DFT results

a Mn4Co3Ni(110) slab [P4/mmm] (d_slab = 8.0 Å) was studied in GGA-PBEsol, where its work function φ equals 4.8 eV.
Within HSE, a Pd3ZnIn2(101) slab [P4/mmm] (d_slab = 6.0 Å) is found to have a work function φ of 4.2 eV.
an Au3Cu7(100) slab [C2/m] (d_slab = 19.9 Å) was studied in GGA-PBEsol, where its work function φ equals 4.7 eV.
Within GGA-PBEsol, a Hf2TaC2N(11-20) slab [P3m1] (d_slab = 8.0 Å) is found to have a work function φ of 3.5 eV.
a Ta2Nb2CN3(11-20) slab [P-3m1] (d_slab = 6.1 Å) was studied in GGA-PBEsol, where its work function φ equals 3.9 eV.
The (110) surface of TbPo [Fm-3m] (9.0 Å film) was studied in HSE (remark: doubtful), where its work function φ equals 3.2 eV.
Within r²SCAN, a RuCoNi(100) slab [C2/m] (d_slab = 20.9 Å) is found to have a work function φ of 4.5 eV.
a Hf4FeSi(101) slab [P4/mcc] (d_slab = 8.2 Å) was studied in r2SCAN+rVV10, where its work function φ equals 3.9 eV.
Within r²SCAN, a film with its surfaces parallel to the (100) planes of Au3Sn4 (ca. 8 Å thick, in the ordered crystal's own setting, outermost Sn sites occupied by Ge) (remark: doubtful) is found to have a work function φ of 4.4 eV.
Within HSE, a CoNiAs(110) slab [F-43m] (d_slab = 9.5 Å) is found to have a work function φ of 4.8 eV.
an YCu2Zn(100) slab [Pnma] (d_slab = 10.2 Å) was studied in HSE, where its work function φ equals 4.1 eV.
Within vdW-DF-cx, a Ca3Mg4(101) slab [I4/mmm] (d_slab = 11.1 Å) is found to have a work function φ of 2.4 eV.
a MgFe4Rh5(110) slab [P4/mmm] (d_slab = 8.4 Å) was studied in DFT-LDA, where its work function φ equals 4.8 eV.
Within AM05, a ZrNiB4(110) slab [Cmmm] (d_slab = 11.2 Å) is found to have a work function φ of 5.1 eV.
a MnCo4(100) slab [I4/m] (d_slab = 8.2 Å) was studied in HSE, where its work function φ equals 3.9 eV.
a Sr4ZnIn3(110) slab [P4/mmm] (d_slab = 11.1 Å) was studied in r²SCAN, where its work function φ equals 2.8 eV.